Relaxed structures from a DFT study of Ti on Hf's site next to interstitial O in HfO2 (P21/c)

They can include metastable forms, forms that only their symmetry keeps from distorting, and reference structures, such as a clean host or a free molecule. Many lattices were held, and may come from another functional. Learned potentials proposed many of the starting structures, and made any amorphous part.

A supercell with the defect (47 Hf, 97 O and 1 Ti atoms, charge -1, net moment 1 μB), relaxed in HSE06:
145
Lattice="-4.2489 10.3633 -5.2169 4.2489 10.3633 5.2169 11.0918 -5.1816 -5.2374" pbc="T T T"
Hf 7.935 5.296 -8.947
O 6.285 6.463 -7.981
O 6.62 3.826 -7.711
O 6.667 8.996 -7.729
O 8.503 0.924 -7.065
O 3.386 6.081 -7.057
O 8.618 6.006 -7.04
O 8.484 11.23 -7.039
Hf 5.092 4.969 -6.772
Hf 5.099 10.115 -6.756
Hf 7.304 2.38 -6.304
Hf 7.347 7.501 -6.344
Hf 2.164 7.564 -6.298
O 9.03 -1.71 -6.032
O 3.91 3.477 -6.032
O 3.907 8.642 -6.022
O 9.03 8.623 -6.045
O 8.942 3.597 -5.81
O 10.878 -3.935 -5.389
O 5.758 1.263 -5.358
O 5.76 6.432 -5.368
O 10.838 6.377 -5.363
O 10.839 11.594 -5.358
O 0.666 11.654 -5.353
O 10.834 1.267 -5.349
O 0.628 6.415 -5.317
O 5.75 11.603 -5.336
O 6.209 3.924 -5.096
O 1.153 9.077 -5.087
O 6.239 9.082 -5.128
O -1.343 9.891 -5.023
O 8.067 1.688 -4.435
O 2.956 6.873 -4.438
O 8.068 6.859 -4.448
O 2.951 12.066 -4.424
O 8.06 12.068 -4.43
O -2.218 12.168 -4.365
Hf 9.811 -2.413 -4.15
Hf 4.652 7.984 -4.157
Hf 9.778 7.959 -4.16
Hf -0.515 8.065 -4.168
Hf 4.647 2.812 -4.14
Hf 9.765 2.802 -4.076
Hf -0.45 13.175 -4.13
Hf 4.65 13.16 -4.135
Hf 9.767 13.179 -4.139
Hf 6.882 0.201 -3.688
Hf 11.995 0.218 -3.714
Hf 1.741 5.415 -3.697
Hf 6.877 5.386 -3.686
Hf 11.968 5.393 -3.727
Hf 1.73 10.583 -3.684
Hf 6.883 10.561 -3.709
Hf 11.986 10.587 -3.726
Hf 6.868 15.773 -3.692
O 8.604 -0.909 -3.414
O 3.46 4.301 -3.409
O 3.467 9.467 -3.406
O 8.599 9.463 -3.424
O 3.482 14.677 -3.423
O 8.573 14.664 -3.423
O 8.559 4.271 -3.325
O -1.815 9.111 -2.909
O 0.213 11.728 -2.762
O 5.323 1.338 -2.737
O 10.434 1.311 -2.717
O 5.318 6.514 -2.741
O 10.416 6.507 -2.732
O 0.193 6.563 -2.727
O 5.322 11.687 -2.735
O 10.427 11.686 -2.745
O 5.295 16.881 -2.716
O 5.778 -1.326 -2.496
O 10.898 3.839 -2.489
O 0.655 3.864 -2.494
O 5.775 3.851 -2.494
O 5.793 9.023 -2.511
O 10.913 9.025 -2.507
O 0.597 9.109 -2.453
O 0.661 14.213 -2.5
O 5.778 14.214 -2.496
O 2.514 0.982 -1.909
O 7.646 0.874 -1.827
O 2.493 6.073 -1.818
O 7.62 6.065 -1.799
O 12.726 6.056 -1.838
O 2.517 11.237 -1.82
O 7.632 11.233 -1.836
O 2.439 16.327 -1.799
Hf 4.154 -0.184 -1.494
Hf -0.898 4.983 -1.525
Hf 4.204 4.969 -1.534
Hf 9.334 4.966 -1.503
Hf 4.215 10.142 -1.547
Hf 9.341 10.138 -1.543
Hf -0.898 15.311 -1.526
Hf 4.199 15.314 -1.517
Ti -1.021 9.98 -1.429
Hf 1.318 2.398 -1.09
Hf 6.454 2.366 -1.095
Hf 11.563 2.364 -1.08
Hf 1.293 7.583 -1.099
Hf 6.441 7.561 -1.084
Hf 11.567 7.556 -1.089
Hf 1.282 12.687 -1.109
Hf 6.449 12.739 -1.104
Hf 1.287 17.88 -1.13
O 3.196 18.698 -1.084
O 3.036 3.483 -0.797
O 8.162 3.466 -0.78
O 13.271 3.465 -0.813
O 8.157 8.648 -0.801
O 3.023 8.656 -0.805
O 3.028 13.796 -0.817
O 4.869 6.445 -0.126
O 9.996 6.449 -0.105
O 4.876 11.621 -0.135
O 0.235 3.941 0.115
O 5.359 3.934 0.104
O 10.471 3.922 0.116
O 0.201 9.076 0.127
O 5.34 9.109 0.096
O 10.467 9.107 0.108
O 0.236 14.267 0.116
O 5.339 14.277 0.111
O 0.237 19.43 0.12
O 7.194 12.084 0.747
O 2.055 17.276 0.749
O 2.054 6.91 0.79
O 7.169 6.918 0.82
O 12.33 6.88 0.774
O 2.049 12.07 0.79
Hf 3.772 7.997 1.064
Hf 8.886 8.015 1.104
Hf 3.761 13.169 1.062
Hf 6.007 5.384 1.514
Hf 6 10.608 1.493
O 2.624 4.338 1.802
O 2.601 9.488 1.804
O 7.723 9.542 1.774
O 2.606 14.687 1.801
O 4.428 6.527 2.483
O 4.42 11.704 2.467
O 4.925 9.042 2.72
Hf 3.352 10.155 3.689
